Simulation summary

According to a mean-field microkinetic model on optB88-vdW//rev-vdW-DF2 (worse than guessing on published processes), thermal ALD of Mo on Mo(110) from MoCl5, then O2, then CH3OH (doses: 10 Pa for 2 s then 100 Pa for 10 s then 100 Pa for 10 s, with 5 s purges) (remark: this model missed its lab check; saturation is unsure, as dense layers rebuild the surface; no growth of Mo, with solid MoO2 favoured; that may be false, as this functional puts deposition too far uphill) has a net growth per cycle of molybdenum at a deposition temperature of 100 °C of 0.00 atoms/nm², a net growth per cycle of molybdenum at a deposition temperature of 200 °C of 0.00 atoms/nm², a net growth per cycle of molybdenum at a deposition temperature of 300 °C of 0.00 atoms/nm² and a net growth per cycle of molybdenum at a deposition temperature of 400 °C of 0.00 atoms/nm².